Calculated properties

With r²SCAN, we obtain for Ga2PdLa5 (space group Pbam) a La 5d partial density of states at the Fermi level per eV per La atom of 1.06, a La 4f partial density of states at the Fermi level per eV per La atom of 0.12, a Pd 4d partial density of states at the Fermi level per eV per Pd atom of 0.19, a Ga 4s partial density of states at the Fermi level per eV per Ga atom of 0.027 and a Ga 4p partial density of states at the Fermi level per eV per Ga atom of 0.66.